First-principles data

| formula | case | method | remark | result |
|---|---|---|---|---|
| a shorted capacitor of wurtzite Ga0.67Sc0.33N (0001) between Zr-ended ZrN(111) electrodes | 8 cation planes thick, ordered alloy with zigzag chains of the rarer cation, rock-salt ZrN strained to fit the film, single domain | r2SCAN+rVV10 | not checked against measurements; an interface reacted | ε_zz at the film center (relative to bulk at the same in-plane lattice) 0.7 % |
| a shorted capacitor of polar (Pca21) ZrO2 (001) between Ti-ended TiN(111) electrodes | 8 cation planes thick, rock-salt TiN strained to fit the film, abrupt single-domain model, polarization counted from cubic fluorite, with 1 O removed for each outermost cation at its top interface, polarized toward the top interface | r2SCAN+rVV10 | not checked against measurements; the film became distorted at an interface | ε_zz at the film center (relative to bulk at the same in-plane lattice) 0.2 %; bulk value of the average out-of-plane cation–anion polar shift 0.29 Å |